First-principles data

According to HSEsol, InAl4Sb5 (Imm2) has a calculated electronic band gap of 1.55 eV.
At the RPA, on RPBE's structures level, the (10-14) surface of TiCrC2 (R-3m) (sites: 2) shows an adsorption energy of CO in the random phase approximation of -0.48 eV.
At the r²SCAN+U level, Ca8Fe8La8Mn7O48Zr (P1) shows a density ρ of 5.64 g/cm^3 and a signed distance to the hull of all other phases (positive above) of 10 meV/atom.
At the OFR2 level, Ni3Pd4 (C2/m) shows a density ρ of 10.97 g/cm^3 and a N(EF) of 1.36 per eV per atom.
At the HSE06 level, AgCuGeTe4Zn (I-4) shows a calculated electronic band gap of 0.35 eV.
At the learned potential, on a structure that it relaxed and DFT didn't level, BBeTa2(100) surface (P2_1/m) shows a ML-potential ΔE_ads(CO) on the ML-relaxed, not DFT-relaxed, structure of -3.97 eV.
At the r2SCAN level, orthorhombic AsCa3N(121) surface shows an E_surf of 0.94 J/m^2.
At the r²SCAN+rVV10 level, F8Sn3 (P2_1/c) shows an E_form of -2.62 eV atom⁻¹.
According to a learned potential, on slabs that it relaxed and DFT didn't, MgBe2Te3 (Cc) has a mean surface energy γ of the equilibrium morphology (slabs relaxed by ML force field, not by DFT) of 0.51 J/m^2, an area fraction of the dominant facet family in the Wulff shape (MLIP-relaxed slabs, no DFT relaxation) of 34 %, a flatness of the Wulff polyhedron based on surface slabs relaxed only with a machine-learned force field of 1.02, an elongation of the equilibrium crystal shape from slabs relaxed with a machine-learned potential rather than DFT of 1.04 and a Wulff particle sphericity Ψ (surface slabs relaxed by a machine-learning force field, not DFT) of 0.904.
At the r²SCAN+U level, FeO4Sb (Cmmm) shows a density ρ of 6.01 g/cm^3 and a signed distance to the hull of all other phases (positive above) of -75 meV/atom. In experiments on FeO4Sb (rutile, P42/mnm), the density is 6 g/cm³ (powder).
According to HSE06, PdRb2Se2 (Immm) has a calculated electronic band gap of 1.82 eV.
According to r2SCAN, B2NiSc (Pnma) has an E_form of -0.64 eV atom⁻¹.
According to r²SCAN+rVV10, the (001) surface of RuSb (Pnma) has a workfunction of 4.67 eV.
At the a learned potential (on structures that it relaxed and DFT didn't) level, Ca2HgN2 (I4/mmm) (ion: Cu, by: interstitial, directions: 1) shows an Em (Cu_i, lowest-barrier path, MLIP) of 0.95 eV.
According to r2SCAN, CuNiSbSn (Pmma) has an E_form of -0.11 eV atom⁻¹.
According to the study of doping limits (r²SCAN, against HSE06's band edges), Ga2TeS2 (Cc) has an n-type Fermi-level pinning position below the conduction band edge of 0.33 eV.